Formula  Space group  Case  Functional  Remark  ¹⁷⁷Hf isotropic hyperfine parameter a_iso [MHz]  ¹⁷⁷Hf anisotropic hyperfine parameter b (A∥ = a + 2b) [MHz]
monoclinic hafnium oxide  P21/c  Ti_Hf, charge -1, spin 1/2, about C1 symmetry, nucleus: Hf with 7 O at 2.05 to 2.26 Å, 3.4 Å from the atom with the most spin  DD-PBE0 on HSE06 geometries  hardly checked against measurements for such a metal; the isotropic part lacks core polarization  7.96  0.19